Simulation summary

According to transition-state theory on rev-vdW-DF2//r2SCAN+rVV10 (no better than guessing on published processes), the initial uptake of bis(ethylcyclopentadienyl)ruthenium with no inhibitor on bare Ru(0001) versus aminated monoclinic HfO2(001), with 3.8 bridging NH2 and 3.8 bridging OH per nm² (precursor gas at 10 Pa) (remark: this method missed its lab check on sticking probabilities; first steps on ideal surfaces, not a film's selectivity; the slab has a lower form; this approach missed its lab check on selectivity; uptake on Ru(0001) may be too high; uptake on nitrided HfO2 may be too high) has a log10 of the uptake rate on Ru(0001) over that on nitrided HfO2 (150 °C) of 22.8, a log10 of the uptake rate on Ru(0001) over that on nitrided HfO2 (250 °C) of 19.3 and a log10 of the uptake rate on Ru(0001) over that on nitrided HfO2 (350 °C) of 17.0.